Relaxed structures from a DFT study of the etch step (*Si)(*SiH)2SiI + HI(g) → (*SiH)2SiI2 + *SiH (HI breaking the Si-Si back bond) on Si(110), with one H on each top Si atom

They can include metastable forms, forms that only their symmetry keeps from distorting, and reference structures, such as a clean host or a free molecule. Many lattices were held, and may come from another functional. Learned potentials proposed many of the starting structures, and made any amorphous part.

A slab (24 H, 2 I and 60 Si atoms), relaxed in r2SCAN+rVV10 with the first 24 atoms held:
86
Lattice="11.531 0 0 0 10.8715 0 0 0 27.5" pbc="T T F"
H 0 0.874 6
H 3.844 0.874 6
H 7.687 0.874 6
H 1.922 3.203 6
H 5.766 3.203 6
H 9.609 3.203 6
H 0 6.309 6
H 3.844 6.309 6
H 7.687 6.309 6
H 1.922 8.639 6
H 5.766 8.639 6
H 9.609 8.639 6
Si 0 0 7.214
Si 3.844 0 7.214
Si 7.687 0 7.214
Si 1.922 4.077 7.214
Si 5.766 4.077 7.214
Si 9.609 4.077 7.214
Si 0 5.436 7.214
Si 3.844 5.436 7.214
Si 7.687 5.436 7.214
Si 1.922 9.513 7.214
Si 5.766 9.513 7.214
Si 9.609 9.513 7.214
Si 0 1.363 9.123
Si 3.842 1.362 9.124
Si 7.688 1.361 9.126
Si 1.922 2.717 9.124
Si 5.765 2.717 9.133
Si 9.608 2.717 9.124
Si 0 6.795 9.127
Si 3.845 6.795 9.124
Si 7.686 6.795 9.123
Si 1.922 8.154 9.127
Si 5.765 8.153 9.121
Si 9.608 8.154 9.127
Si 0 0.01 11.041
Si 3.844 0.005 11.04
Si 7.687 0.006 11.045
Si 1.922 4.07 11.044
Si 9.607 4.071 11.044
Si 0 5.425 11.038
Si 3.842 5.43 11.037
Si 7.688 5.431 11.037
Si 1.918 9.522 11.037
Si 5.765 9.522 11.029
Si 9.612 9.523 11.038
Si 5.765 4.072 11.063
Si 0 6.785 12.95
Si 3.838 6.815 12.931
Si 7.692 6.816 12.93
Si 1.909 8.155 12.944
Si 5.764 8.166 12.94
Si 9.621 8.154 12.944
Si 3.839 1.344 12.974
Si 7.692 1.346 12.981
Si 0 1.359 12.968
Si 1.924 2.715 12.967
Si 5.765 2.698 12.994
Si 9.607 2.716 12.967
Si 5.765 4.174 14.835
Si 3.823 5.471 14.848
Si 7.707 5.471 14.846
Si 1.927 4.091 14.87
Si 9.605 4.093 14.87
Si 0.001 5.429 14.867
Si 1.91 9.497 14.864
Si 5.764 9.501 14.867
Si 9.619 9.497 14.863
Si 3.83 10.829 14.872
Si 7.697 10.827 14.878
Si -0.001 10.852 14.871
H 5.771 8.581 16.041
H -0.001 0.847 16.089
H 3.785 0.832 16.078
H 7.732 0.812 16.097
H 1.946 3.232 16.092
H 9.586 3.233 16.091
H 0.001 6.304 16.078
H 3.846 6.335 16.066
H 7.683 6.335 16.064
H 1.903 8.62 16.073
H 9.627 8.619 16.072
I 5.777 3.108 17.098
H 5.467 0.517 17.965
I 5.268 10.157 19.007

A slab (24 H, 2 I and 60 Si atoms), relaxed in r2SCAN+rVV10 with the first 24 atoms held:
86
Lattice="11.531 0 0 0 10.8715 0 0 0 27.5" pbc="T T F"
H 0 0.874 6
H 3.844 0.874 6
H 7.687 0.874 6
H 1.922 3.203 6
H 5.766 3.203 6
H 9.609 3.203 6
H 0 6.309 6
H 3.844 6.309 6
H 7.687 6.309 6
H 1.922 8.639 6
H 5.766 8.639 6
H 9.609 8.639 6
Si 0 0 7.214
Si 3.844 0 7.214
Si 7.687 0 7.214
Si 1.922 4.077 7.214
Si 5.766 4.077 7.214
Si 9.609 4.077 7.214
Si 0 5.436 7.214
Si 3.844 5.436 7.214
Si 7.687 5.436 7.214
Si 1.922 9.513 7.214
Si 5.766 9.513 7.214
Si 9.609 9.513 7.214
Si 0 1.364 9.122
Si 3.845 1.36 9.127
Si 7.686 1.36 9.127
Si 1.924 2.717 9.124
Si 5.765 2.718 9.133
Si 9.607 2.716 9.124
Si 0 6.795 9.125
Si 3.846 6.795 9.124
Si 7.685 6.794 9.125
Si 1.923 8.153 9.125
Si 5.766 8.155 9.126
Si 9.609 8.153 9.124
Si 0 0.009 11.039
Si 3.844 0.005 11.047
Si 7.687 0.005 11.047
Si 1.924 4.072 11.043
Si 9.607 4.072 11.042
Si 0 5.424 11.034
Si 3.844 5.432 11.04
Si 7.685 5.431 11.039
Si 1.918 9.522 11.035
Si 5.766 9.52 11.042
Si 9.612 9.521 11.034
Si 5.764 4.072 11.063
Si 3.838 6.814 12.936
Si 7.691 6.813 12.936
Si 11.53 6.78 12.946
Si 1.908 8.15 12.938
Si 9.622 8.15 12.938
Si 0 1.359 12.966
Si 3.838 1.351 12.981
Si 7.693 1.352 12.98
Si 1.922 2.718 12.967
Si 5.765 2.703 12.996
Si 9.609 2.719 12.966
Si 5.765 8.164 12.959
Si 5.763 4.169 14.844
Si 1.924 4.091 14.872
Si 9.604 4.09 14.872
Si 11.529 5.428 14.867
Si 3.822 5.467 14.85
Si 7.706 5.466 14.851
Si 1.91 9.492 14.853
Si 5.766 9.517 14.881
Si 9.62 9.493 14.853
Si 0 10.848 14.864
Si 3.825 10.833 14.876
Si 7.706 10.834 14.875
H 0 0.838 16.085
H 3.769 0.812 16.097
H 7.76 0.813 16.097
H 1.938 3.229 16.091
H 9.589 3.226 16.091
H 3.845 6.329 16.069
H 7.684 6.328 16.069
H 11.529 6.311 16.072
H 1.902 8.613 16.061
H 5.767 8.628 16.081
H 9.629 8.615 16.062
I 5.76 3.077 17.083
H 5.678 1.658 20.431
I 5.831 2.918 21.426

A slab (24 H, 2 I and 60 Si atoms), relaxed in r2SCAN+rVV10 with the first 24 atoms held:
86
Lattice="11.531 0 0 0 10.8715 0 0 0 27.5" pbc="T T F"
H 0 0.874 6
H 3.844 0.874 6
H 7.687 0.874 6
H 1.922 3.203 6
H 5.766 3.203 6
H 9.609 3.203 6
H 0 6.31 6
H 3.844 6.31 6
H 7.687 6.31 6
H 1.922 8.639 6
H 5.766 8.639 6
H 9.609 8.639 6
Si 0 0 7.214
Si 3.844 0 7.214
Si 7.687 0 7.214
Si 1.922 4.077 7.214
Si 5.766 4.077 7.214
Si 9.609 4.077 7.214
Si 0 5.436 7.214
Si 3.844 5.436 7.214
Si 7.687 5.436 7.214
Si 1.922 9.513 7.214
Si 5.766 9.513 7.214
Si 9.609 9.513 7.214
Si 0 1.36 9.127
Si 3.84 1.356 9.126
Si 7.691 1.356 9.126
Si 1.923 2.718 9.127
Si 5.765 2.706 9.107
Si 9.608 2.717 9.127
Si 0 6.796 9.126
Si 3.842 6.797 9.132
Si 7.688 6.797 9.133
Si 1.92 8.157 9.128
Si 5.765 8.152 9.123
Si 9.611 8.156 9.128
Si 1.926 4.079 11.043
Si 5.764 4.071 11.005
Si 9.604 4.08 11.043
Si -0.001 5.427 11.037
Si 1.916 9.512 11.048
Si 5.765 9.516 11.034
Si 9.615 9.512 11.048
Si 3.841 10.869 11.046
Si 7.69 10.869 11.045
Si 0 0.012 11.054
Si 3.849 5.432 11.051
Si 7.68 5.431 11.051
Si 5.765 2.691 12.889
Si 0 1.391 12.967
Si 3.835 1.354 12.969
Si 7.695 1.355 12.967
Si 1.937 2.733 12.968
Si 9.593 2.734 12.967
Si -0.001 6.762 12.964
Si 3.862 6.795 12.971
Si 7.668 6.795 12.97
Si 1.914 8.128 12.952
Si 9.616 8.128 12.951
Si 5.765 8.174 12.957
H 5.765 3.637 14.05
Si 1.9 9.506 14.845
Si 9.63 9.507 14.844
Si 0 10.87 14.848
Si 1.958 4.074 14.896
Si 9.57 4.074 14.896
Si 11.53 5.391 14.878
Si 5.766 9.543 14.862
Si 3.816 10.84 14.864
Si 7.714 10.842 14.862
Si 3.705 5.658 15.033
Si 7.823 5.658 15.033
H 3.16 6.701 15.952
H 8.368 6.701 15.952
H -0.001 0.842 16.081
H 3.738 0.805 16.093
H 7.792 0.806 16.092
H 1.955 3.195 16.103
H 9.573 3.195 16.103
Si 5.764 5.15 16.125
H 11.53 6.277 16.081
H 1.867 8.675 16.084
H 5.768 8.652 16.058
H 9.661 8.677 16.084
I 5.761 2.86 17.046
I 5.764 6.557 18.174
